DFT results

1. a free-standing (001) film of 6 cation layers cut from anatase (I41/amd) TiO2, 2×2 cell, with 8 H2O taken up on each face per 57 Å² cell: r²SCAN+rVV10 (remark: not checked against measurements; some molecules are loosely bound and turn easily; sensitive to the arrangement of H) absolute vacuum-level difference between the two surfaces 0.00 eV, ΔIP vs. bare film (bulk VBM reference, mean of both surfaces) -0.80 eV
2. alpha-quartz SiO2, carbon interstitial, charge -1, spin 1/2, about C1 symmetry, nucleus: C with 1 O at 1.33 Å and 2 Si at 1.81 Å, part of the defect and with the most spin: r²SCAN on HSE06 geometries (remark: in a test radical the isotropic part was over 25% off the all-electron value) isotropic HFCC for ¹³C 80.6 MHz, ¹³C anisotropic hyperfine parameter b (A∥ = a + 2b) 58.5 MHz
3. gaseous Mg(NCO)2, name: bis(isocyanato)magnesium: B2GP-PLYP-D3(BJ)//ωB97X-D3(BJ) (remark: not checked against measurements) IE_v 10.59 eV, adiabatic ionization energy 10.70 eV, EA (vertical) 0.53 eV, adiabatic electron affinity 1.28 eV, vertical photodetachment energy of the anion 2.14 eV
4. cubic RhAl (space group Pm-3m, #221), slip by 1/2[1-11] on (110), εzz = +3% (z ∥ plane normal), enthalpy at the corresponding fixed σzz: r2SCAN (remark: not checked against measurements; the energy rises all the way to the end) γus (normal relaxation only) 979 mJ/m², fractional slip displacement at the energy maximum, relaxed only along the plane normal 1
5. CuAl (space group C2/m), (110) surface, outer planes as cut: Cu/Al/Cu/Al at depths of 0.0/0.2/0.6/1.0 Å, axes: 12.1 × 4.1 × 6.9 Å: rev-vdW-DF2 (remark: not checked against measurements) work function Φ 4.68 eV
6. isolated neutral Fe–Rh diatomic system, lowest electronic state found, relative to the separated-atom limit: scalar-relativistic PBE0 (remark: not checked against measurements) interaction potential at an internuclear distance of 1.2 Å 37.41 eV, interaction potential at an internuclear distance of 1.3 Å 22.03 eV, interaction potential at an internuclear distance of 1.4 Å 12.99 eV, interaction potential at an internuclear distance of 1.5 Å 6.863 eV, interaction potential at an internuclear distance of 1.6 Å 3.187 eV, interaction potential at an internuclear distance of 1.8 Å -0.625 eV
7. complexation equilibrium [Mn(H2O)6]²⁺ + NO3⁻ ⇌ [Mn(NO3)(H2O)5]⁺ + H2O in water, ligand, in any protonation state: nitrate: ωB97M-V/SMD//B3LYP-D4 with no outer waters (remark: this method missed its lab check; the method's mean absolute error on like measurements is 8.1 log units) log K for binding at 25 °C 1.5, ΔrG° at 25 °C -8.5 kJ/mol
8. an isolated pair of neutral As and I atoms, lowest electronic state found, relative to the separate atoms: scalar-relativistic CCSD(T) (remark: not checked against measurements) interaction potential at an internuclear distance of 2.4 Å -2.065 eV